First-principles data

crystal & space group & method & calculated bandgap energy [eV] \\
\hline
AuFeNi & I4mm, #107 & MN15-L & 0.00 \\
Cu$_{2}$Se$_{4}$SiSr & I$\bar{4}$2m, #121 & HISS & 2.35 \\
AgAl$_{2}$CuTi$_{2}$ & P$\bar{6}$m2, #187 & optB88-vdW & 0.00 \\
Zr2Sb & I4/mmm & HSE03 & 0.00 \\